Calculated properties

1. Na2Fe2OSe2 (I4/mmm), (100) surface, 4.0 Å film: HSE12s valence band maximum below the vacuum level 4.26 eV
2. copper aluminum ditelluride (CuAlTe2), isolated sheet: r2SCAN+D3(BJ) valence band maximum below the vacuum level 4.71 eV
3. monoclinic YSc4N5(100) slab (C2/m), 13.9 Å film: r²SCAN valence band maximum below the vacuum level 3.89 eV
4. half-Heusler TiIrAs(110) slab (F-43m), 8.3 Å film: HSE06 valence band maximum below the vacuum level 4.47 eV